Simulation summary

Formula  Case  Functional  Remark  E_f(strained) − E_f(unstrained) for q = +2 at EF = E_VBM, hydrostatic ΔV/V0 = -1.5% [meV]  E_f(strained) − E_f(unstrained) for q = +2 at EF = E_VBM, hydrostatic ΔV/V0 = +1.5% [meV]  E_form(ε_biax = -2%) − E_form(ε_biax = 0), (001) plane, q = +2, EF = EV [meV]  E_form(ε_biax = +2%) − E_form(ε_biax = 0), (001) plane, q = +2, EF = EV [meV]  ΔE^f (q = +2, EF = Ev, σ ∥ [100], ε = -1%) [meV]  ΔE^f (q = +2, EF = Ev, σ ∥ [100], ε = +1%) [meV]
m-HfO₂  S–Sn complex (S_{O}–Sn_{Hf}), charge-state-specific ground-state geometry  HSE06  not checked against measurements  115  -146  284  -365  -4  -1